HSE06 gives NaGeCl3 [R3c] (+0.75% biaxial strain in the (0001) plane) a calculated minimum direct energy gap of 4.893 eV.